DFT results

We ran PBE0-D3(BJ)//ωB97X-D3(BJ) on gaseous CuCp(thf) (name: (cyclopentadienyl)(tetrahydrofuran)copper) (remark: not checked against measurements) and found that its VIE is 6.80 eV.

We ran PBE0-D3(BJ)//ωB97X-D3(BJ) on the SiCl₂⁻ + SiH₃⁺ ion-pair channel of gas-phase Si(SiH₃)Cl₂ under electron impact (remark: not checked against measurements) and found that its thermochemical threshold at 0 K is 8.62 eV.